According to r²SCAN+rVV10//rev-vdW-DF2, a (1 1 1) slab of platinum dialuminide (PtAl2) (Fm-3m, #225) (outer planes as cut: Al/Pt/Al/Al at depths of 0.0/0.9/1.7/3.4 Å) (remark: not checked against measurements) has a surface energy γ of 1.46 J m-2.
According to HSE06 on r²SCAN+rVV10 geometries, a freestanding (101)-oriented nonpolar Pbcn Hf0.5Zr0.5O2 thin film with a thickness of 7 cation layers (indices based on a 4.9 × 5.7 × 5.2 Å unit cell, layered Hf/Zr ordering, bare surfaces) (remark: not checked against measurements) has a surface energy γ (mean of both faces) of 1.54 J m-2, an E − E(bulk monoclinic P21/c) of 647.8 meV per cation, a bulk energy difference ΔE, parent phase minus monoclinic (P21/c) phase of 84.1 meV per cation and an absolute vacuum-level difference between the two surfaces of 0.00 eV.
According to r²SCAN+rVV10//rev-vdW-DF2, a (1 0 2) slab of dinickel silicide (Ni2Si) (Pnma, #62) (outer planes as cut: Ni/Ni2/Ni/Ni at depths of 0.0/0.5/0.7/0.8 Å, axes: 5.0 × 3.7 × 7.0 Å) (remark: not checked against measurements) has a surface energy γ (at mid-range chemical potentials) of 3.19 J m-2.
According to LDA on r²SCAN+rVV10 geometries, a (100) slab in vacuum with 6 cation layers cleaved from bulk θ-Al2O3 (space group C2/m) (11.8 × 2.9 × 5.6 Å cell setting, 2×1 lateral supercell, uptake of 2 HF per 33 Å² of each surface) (remark: not checked against measurements) has a surface energy γ (mean of both faces, relative to the crystal and free HF at 0 K) of -0.48 J m-2, an E − E(bulk R-3c corundum + free HF) at 0 K of 45.9 meV per cation, an energy of the crystal that it was cut from relative to the bulk α (corundum, R-3c) phase of 127.8 meV per cation and an adsorption energy per HF relative to the bare film (negative if favorable) of -1.420 eV.
According to r²SCAN on r²SCAN+rVV10 geometries, a free-standing (0001) film of 2 cation layers cut from wurtzite (P63mc) ZnO (2×2 cell, with 2 × (F⁻ added on the positive face and H⁺ added on the negative face) per 36 Å² cell) (remark: not checked against measurements) has a surface energy γ (mean of both faces, relative to the crystal and free HF at 0 K) of 0.29 J m-2 and an E_rel (refs. bulk P63mc WZ and free HF, 0 K) of 164.7 meV per cation.
At the HSE06 on r²SCAN+rVV10 geometries level, a Pca2_1 ZrO2 (011) slab in vacuum (6 cation layers) (polar along c, 1×2 lateral cell, O²⁻ excess on the positive face and equal deficit on the negative face, each 1 per 76 Å²) (remark: not checked against measurements) shows a surface energy γ (mean of both faces) of 1.45 J m-2, an E − E(bulk monoclinic P21/c) of 632.9 meV per cation, a bulk energy difference ΔE, parent phase minus monoclinic (P21/c) phase of 62.7 meV per cation and a vacuum level offset ΔE_vac (positive polar face minus negative polar face) of 0.33 eV.
At the one-shot HSE06 on r²SCAN+rVV10 orbitals and geometries level, an unsupported (001) nanosheet comprising 6 cationic layers of t-HfO2 (P42/nmc) (indexing cell: 3.6 × 3.6 × 5.2 Å, adsorbates: none) (remark: not checked against measurements) shows a surface energy γ (mean of both faces) of 1.33 J m-2, an E − E(bulk monoclinic P21/c) of 507.9 meV per cation and a bulk energy difference ΔE, parent phase minus monoclinic (P21/c) phase of 155.5 meV per cation.
According to PBEsol on r²SCAN+rVV10 geometries, a free-standing (111)-cut slab of Pbca TiO2 (brookite) containing 3 layers of metal atoms (indexing cell: 9.2 × 5.4 × 5.1 Å, adsorbates: none) (remark: not checked against measurements) has a surface energy γ (mean of both faces) of 0.88 J m-2 and an absolute vacuum-level difference between the two surfaces of 0.00 eV.